Computed values

Within DFT (r2SCAN), ordered Ba0.5Sr0.5PtO3 (P2_1/c, no. 14) is found to have an incompressibility of 80 GPa.